Simulation summary

Crystal & Symmetry & Case & Method & Remark & Result & lab value \\
\hline
the aqueous conversion of [Ni(C3H2O4)(OH)(H2O)3]⁻ (octahedral, triplet, ligand bound by 2 carboxyl O) to [Ni(C3H2O4)(OH)(H2O)2]⁻ (square pyramidal, triplet, ligand bound by 2 carboxyl O) & - & balanced by liquid water; ligand, in any protonation state: malonate & LC-ωPBE-D3(BJ)/SMD//B3LYP-D4 with no outer waters & not checked against measurements & standard Gibbs energy change at 25 °C 1.2 kJ mol⁻¹ & - \\
amorphous InGaZnO_x (In/Ga/Zn molar ratio 2/3/1) & - & O atom (bonded to 1 In and 2 Ga at 1.86 to 2.21 Å), defect-free, melt-quenched sample 2 & r2SCAN with semicore states & such values missed their lab check; a learned potential made the glass & ¹⁷O NMR quadrupolar coupling parameter C_Q 4.91 MHz & - \\
O vacancy in the vicinity of the a-InGaZn4O7/a-Al2O3 interface & - & 0.2 Å into the amorphous Al2O3 from interface 1, total charge +2, reaction: H in the O vacancy + H on a nearby anion → the vacancy + H2 & DFT-HSE06 & one path at one site in one model; not checked against measurements & ΔE‡ (forward) 1.61 eV; reverse energy barrier 0.25 eV; reaction energy, ΔE 1.36 eV & - \\
bare W(110) surface & - & reaction Mo(CO)6 → Mo(CO)5* + CO* at a full inhibitor layer of butanal (bound by butanal → C4H7O* + ½ H2; 4.0 per nm²), less one molecule per cell,, 1.48 nm² periodic slab, gas held at 10 Pa & transition-state theory on optB88-vdW//r2SCAN+rVV10 & not checked against measurements; an upper limit; with estimated vibrations & log10 of the site-normalized net reaction rate in s⁻¹ at 150 °C, with competing channels neglected 4.2; log10 of the site-normalized net reaction rate in s⁻¹ at 250 °C, with competing channels neglected 4.2; log10 of the site-normalized net reaction rate in s⁻¹ at 350 °C, with competing channels neglected 4.1 & - \\
Si(001)-(2×1):Cl surface, apart from the reacting sites & - & reaction AsH3(g) → AsH2* + H* (dissociative adsorption) at the two atoms of one dimer (bare Si and bare Si), lateral cell area of 2.36 nm² & RPBE//r2SCAN+rVV10 & r2SCAN+rVV10 missed its lab check on barriers & energy barrier measured from the adsorbed state 0.50 eV; ΔE‡ measured from the infinitely separated reactants -0.01 eV; barrier for the reverse reaction 1.90 eV & - \\
bare amorphous HfO2 surface & - & reaction Hf* + TiCl4(g) → [1 Ti in Hf's place]* + HfCl4(g) at a top Hf atom (originally bonded to 5 O), A = 1.19 nm² per surface cell & HSE06-D3(BJ)//r2SCAN+rVV10 & not checked against measurements; one patch of a glass that a learned potential made & energy of reaction for the conversion 0.32 eV & - \\
amorphous InGaZnO4 with a low mass density of 5.53 g cm⁻³ & - & defect-free, melt-quenched sample 7 & LAK ΔSCF on r2SCAN geometries & such values missed their lab check; a learned potential made the glass & change in the site-averaged binding-energy spacing ΔEB(O 1s − In 3d) on going from crystalline In2O3 to the sample 0.03 eV; change in the average O 1s − Ga 2p binding energy difference relative to crystalline β-Ga2O3 -0.31 eV; change in the site-averaged binding-energy spacing ΔEB(O 1s − Zn 2p) on going from crystalline ZnO to the sample -0.35 eV & - \\
amorphous SiO2 with 4.1 OH per nm² & - & reaction O-[C3H9Si]* + HfCp(NMe2)3 → O-Hf(C5H5)(NMe2)2* + [C3H9Si]NMe2 (HfCp(NMe2)3 = (cyclopentadienyl)tris(dimethylamido)hafnium) at a full inhibitor layer of (dimethylamino)trimethylsilane (bound by SiMe3(NMe2) + H* → SiC3H9* + C2H7N; 2.8 per nm²), 1.45 nm² cell, gas at 10 Pa & transition-state theory on optB88-vdW//r2SCAN+rVV10 & not checked against measurements; an unconfirmed saddle; one patch of a glass that a learned potential made; the slab has a lower form; with estimated vibrations & log10[k(250 °C)/s⁻¹] for the adsorbed precursor state reacting -17.1 & - \\
β-Si3N4(0001) with NH2 and NH coverages of 6.0 and 6.0 nm⁻² & - & etch step (*N)2SiF2 + COF2(g) → (*N)SiF3 + *N(COF) (COF2 breaking the Si-N back bond; once the site has reacted with 1 HF; the site also has a dative bond to *NH2), 1.50 nm² slab model & rev-vdW-DF2//r2SCAN+rVV10 & not checked against measurements & energy of adsorption before reaction (negative = favourable) -0.40 eV; energy of the product state with respect to the non-interacting reactants 0.04 eV & - \\
a-Al2O3 with an OH site density of 7.2 sites/nm² & - & MoOCl4 adsorbed on a full inhibitor layer of acetic acid (bound by AcOH + OH* → C2H3O2* + H2O; 5.4 per nm²), slab cell with a surface area of 1.11 nm² & transition-state theory on r2SCAN+rVV10 & not checked against measurements; one patch of a glass that a learned potential made; the reference layer relaxed to a lower form; the slab has a lower form; with estimated vibrations & Arrhenius activation energy Ea,des for desorption of the intact molecule, T = 400 °C 0.97 eV; base-10 logarithm of the Arrhenius A factor for non-dissociative desorption in s⁻¹ at 400 °C 17.5; log10 k_des (k_des in s⁻¹) for desorption of the intact molecule at 250 °C 8.2; log10 k_des (k_des in s⁻¹) for desorption of the intact molecule at 400 °C 10.3; log10 k_des (k_des in s⁻¹) for desorption of the intact molecule at 550 °C 11.6 & - \\
free pair of neutral sulfur and tungsten atoms & - & head-on approach along the lowest potential curve found, at the stated c.m. energy & scalar-relativistic MP2 & not checked against measurements; lacks spin-orbit coupling, which matters here & minimum interatomic separation R_min in a collision at 3 eV 1.577 Å; minimum interatomic separation R_min in a collision at 10 eV 1.465 Å; minimum interatomic separation R_min in a collision at 30 eV 1.295 Å; minimum interatomic separation R_min in a collision at 100 eV 1.043 Å; minimum interatomic separation R_min in a collision at 300 eV 0.814 Å & - \\
the reaction cyclo[C(CCHO)CCHCHCH]* + O* → cyclo[C(CCO)CCHCHCH]* + OH* on Rh(211) & - & - & r2SCAN+rVV10//rev-vdW-DF2 & not checked against measurements; the slab's lower magnetic state isn't used & reaction energy for separately adsorbed reactants and products -0.18 eV & - \\
[SnF2(OH)2(H2O)2] in water & - & six-coordinate octahedral, total spin 0 & ωB97M-V/SMD//B3LYP-D4 with no outer waters & - & IAO net charge q(Sn) 2.06 e; mean q_IAO per F ligand -0.67 e; average intrinsic atomic orbital (IAO) charge per OH ligand -0.56 e; average IAO charge per water ligand 0.20 e; net atomic charge of the most positive H from IAO population analysis 0.448 e & - \\
CH3CHC/Co(0001) & - & - & rev-vdW-DF2 & this method missed its lab check & ΔEf [CH4(g)/H2(g) reference] 2.45 eV & - \\
single V atom on defective monolayer h-BN (free-standing, single B vacancy) & - & TS for passing through the sheet & r2SCAN+rVV10 & - & out-of-plane distance from the center plane of the sheet 0.06 Å; QTAIM charge of V 1.58 e; Hirshfeld-partitioned spin magnetization on V 1.78 Bohr magnetons; total spin moment M_tot 2 Bohr magnetons; r_min(V–N) 1.79 Å; r_min(V–B) 2.52 Å & - \\
PdBe12 & I4/mmm & - & DFT-r2SCAN & - & a 7.257 Å; c-axis length 4.182 Å & a = 7.271, c = 4.251 Å (ThMn12 type) \\